slab model of the tetragonal ZrO2 (001) surface (P42/nmc, free-standing, 2 cation layers), each surface loses 2 O per 26 Å² cell and gains 2 F per O lost, hkl referred to a 3.6 × 3.6 × 5.2 Å cell by HSE06 on r2SCAN+rVV10 geometries (remark: not checked against measurements) → bulk energy of the parent phase with respect to monoclinic P21/c bulk 95.3 meV per cation
slab model of the tetragonal HfO2 (001) surface (P42/nmc, free-standing, 6 cation layers), each surface loses 1 O per 25 Å² cell and gains 2 F per O lost, hkl referred to a 3.6 × 3.6 × 5.2 Å cell by LDA on r2SCAN+rVV10 geometries (remark: not checked against measurements) → bulk energy of the parent phase with respect to monoclinic P21/c bulk 114.6 meV per cation
a free-standing (001) film of 2 cation layers cut from polar orthorhombic (Pca21) Hf0.5Zr0.5O2, polar axis c, Hf and Zr in alternate planes, with 1 × (F⁻ added on the positive face and O replaced by F on the negative face) per 26 Å² cell by HSE06 on r2SCAN+rVV10 geometries (remark: not checked against measurements) → bulk energy of the parent phase with respect to monoclinic P21/c bulk 67.1 meV per cation